Task: estimate the DFT (PBEsol) result for Cr3Si-type trimolybdenum silicide (remark: not checked against measurements).
Answer: A$_{FS}$ (sum of spin-up and spin-down) 31.8 Å⁻², mean Fermi velocity v$_F$ 6.52 ×10⁵ m/s and N(E$_F$) 0.444 states/(eV atom)

Task: estimate the RPBE result for CrB-type YSi in Cmcm (remark: not checked against measurements).
Answer: A$_{FS}$ (sum of spin-up and spin-down) 17.2 Å⁻², mean Fermi velocity v$_F$ 4.77 ×10⁵ m/s and N(E$_F$) 0.530 states/(eV atom)

Task: estimate the DFT (PBEsol) result for LiRuGa2 in Fm-3m (remark: not checked against measurements).
Answer: A$_{FS}$ (sum of spin-up and spin-down) 35.4 Å⁻², mean Fermi velocity v$_F$ 7.77 ×10⁵ m/s and N(E$_F$) 0.404 states/(eV atom)

Q: What does RPBE give for Ag$_5$Ba in P6/mmm (remark: not checked against measurements)?
A: The A$_{FS}$ (sum of spin-up and spin-down) is 20.5 Å⁻², the mean Fermi velocity v$_F$ is 7.95 ×10⁵ m/s and the N(E$_F$) is 0.558 states/(eV atom).

Task: estimate the hybrid DFT (HSE06) result for Pd5ZnP in P4/mmm (remark: not checked against measurements).
Answer: A$_{FS}$ (sum of spin-up and spin-down) 19.2 Å⁻², mean Fermi velocity v$_F$ 8.10 ×10⁵ m/s and N(E$_F$) 0.227 states/(eV atom)

Task: estimate the TASK result for B2 RhTi in Pm$\bar{3}$m (remark: not checked against measurements; the lattice has imaginary phonons at 295 K in one or more functionals).
Answer: A$_{FS}$ (sum of spin-up and spin-down) 57.0 Å⁻², mean Fermi velocity v$_F$ 4.51 ×10⁵ m/s and N(E$_F$) 1.26 states/(eV atom)

Q: What does hybrid DFT (HSE06) give for Ag$_2$LiGe in Fm$\bar{3}$m (remark: not checked against measurements)?
A: The A$_{FS}$ (sum of spin-up and spin-down) is 26.2 Å⁻², the mean Fermi velocity v$_F$ is 12.3 ×10⁵ m/s and the N(E$_F$) is 0.216 states/(eV atom).

Q: What does hybrid DFT (HSE06) give for Ni$_3$Li$_5$N$_3$ in P$\bar{6}$2m (remark: not checked against measurements; this method has a lower state, which isn't used)?
A: The A$_{FS}$ (sum of spin-up and spin-down) is 26.6 Å⁻², the mean Fermi velocity v$_F$ is 7.84 ×10⁵ m/s and the N(E$_F$) is 0.236 states/(eV atom).

Task: estimate the DFT (PBEsol) result for V2GaC in P63/mmc (remark: not checked against measurements).
Answer: A$_{FS}$ (sum of spin-up and spin-down) 26.1 Å⁻², mean Fermi velocity v$_F$ 3.78 ×10⁵ m/s and N(E$_F$) 0.575 states/(eV atom)

Task: estimate the r²SCAN+SOC result for InAgLi$_2$ in F$\bar{4}$3m (remark: not checked against measurements).
Answer: A$_{FS}$ (sum of spin-up and spin-down) 31.1 Å⁻², mean Fermi velocity v$_F$ 11.2 ×10⁵ m/s and N(E$_F$) 0.310 states/(eV atom)

Task: estimate the hybrid DFT (HSE06) result for A15 SnMo$_3$ in Pm$\bar{3}$n (remark: not checked against measurements).
Answer: A$_{FS}$ (sum of spin-up and spin-down) 30.8 Å⁻², mean Fermi velocity v$_F$ 6.92 ×10⁵ m/s and N(E$_F$) 0.467 states/(eV atom)

Task: estimate the DFT (r2SCAN) result for Pd$_2$LaSi$_2$ in I4/mmm (remark: not checked against measurements).
Answer: A$_{FS}$ (sum of spin-up and spin-down) 25.1 Å⁻², mean Fermi velocity v$_F$ 6.79 ×10⁵ m/s and N(E$_F$) 0.448 states/(eV atom)

Q: What does LAK give for ScNi in Pm-3m (remark: not checked against measurements)?
A: The A$_{FS}$ (sum of spin-up and spin-down) is 42.8 Å⁻², the mean Fermi velocity v$_F$ is 6.38 ×10⁵ m/s and the N(E$_F$) is 0.655 states/(eV atom).

Task: estimate the hybrid DFT (HSE06) result for Al$_3$Zr$_4$ in P6/mmm (remark: not checked against measurements).
Answer: A$_{FS}$ (sum of spin-up and spin-down) 15.8 Å⁻², mean Fermi velocity v$_F$ 6.61 ×10⁵ m/s and N(E$_F$) 0.323 states/(eV atom)

Task: estimate the DFT (PBEsol) result for AlAg$_2$Li in Fm$\bar{3}$m (remark: not checked against measurements).
Answer: A$_{FS}$ (sum of spin-up and spin-down) 35.4 Å⁻², mean Fermi velocity v$_F$ 12.5 ×10⁵ m/s and N(E$_F$) 0.269 states/(eV atom)

Task: estimate the DFT (r2SCAN) result for Ir$_3$V in Pm$\bar{3}$m (remark: not checked against measurements).
Answer: A$_{FS}$ (sum of spin-up and spin-down) 28.5 Å⁻², mean Fermi velocity v$_F$ 6.86 ×10⁵ m/s and N(E$_F$) 0.420 states/(eV atom)

Task: estimate the TASK result for TiSi2-type titanium digermanide (lattice parameters ordered a < b < c) (remark: not checked against measurements).
Answer: A$_{FS}$ (sum of spin-up and spin-down) 21.3 Å⁻², mean Fermi velocity v$_F$ 7.90 ×10⁵ m/s and N(E$_F$) 0.298 states/(eV atom)

Task: estimate the DFT (r2SCAN) result for V$_3$B$_2$ in P4/mbm (remark: not checked against measurements).
Answer: A$_{FS}$ (sum of spin-up and spin-down) 22.2 Å⁻², mean Fermi velocity v$_F$ 4.67 ×10⁵ m/s and N(E$_F$) 0.308 states/(eV atom)

Task: estimate the RPBE result for silver (remark: not checked against measurements).
Answer: A$_{FS}$ (sum of spin-up and spin-down) 34.3 Å⁻², mean Fermi velocity v$_F$ 14.2 ×10⁵ m/s and N(E$_F$) 0.285 states/(eV atom)

Task: estimate the r²SCAN+SOC result for Au2TiAl in Fm-3m (remark: not checked against measurements; the lattice has imaginary phonons at 295 K in one or more functionals).
Answer: A$_{FS}$ (sum of spin-up and spin-down) 22.5 Å⁻², mean Fermi velocity v$_F$ 5.80 ×10⁵ m/s and N(E$_F$) 0.417 states/(eV atom)

Q: What does RPBE give for δ-Ni2Al3 in P-3m1 (remark: not checked against measurements)?
A: The A$_{FS}$ (sum of spin-up and spin-down) is 21.9 Å⁻², the mean Fermi velocity v$_F$ is 7.73 ×10⁵ m/s and the N(E$_F$) is 0.282 states/(eV atom).

Task: estimate the r²SCAN+SOC result for OsAl in Pm-3m (remark: not checked against measurements).
Answer: A$_{FS}$ (sum of spin-up and spin-down) 50.2 Å⁻², mean Fermi velocity v$_F$ 7.81 ×10⁵ m/s and N(E$_F$) 0.607 states/(eV atom)

Task: estimate the DFT (r2SCAN) result for Al$_3$Os$_2$ in I4/mmm (remark: not checked against measurements).
Answer: A$_{FS}$ (sum of spin-up and spin-down) 19.2 Å⁻², mean Fermi velocity v$_F$ 6.32 ×10⁵ m/s and N(E$_F$) 0.296 states/(eV atom)

Q: What does LAK give for CsCl-type LiAg in Pm-3m (remark: not checked against measurements)?
A: The A$_{FS}$ (sum of spin-up and spin-down) is 32.1 Å⁻², the mean Fermi velocity v$_F$ is 11.9 ×10⁵ m/s and the N(E$_F$) is 0.282 states/(eV atom).